First-principles data

r²SCAN+rVV10 gives CoCp2 adsorbed on amorphous SiO2 with 4.1 OH per nm² (molecular adsorption, coverage 0.69 nm⁻²) (remark: this method missed its lab check; one small patch, and a learned potential made the glass; the surface is metastable, as it has a lower form) an adsorption energy (negative if bound) of -0.88 eV.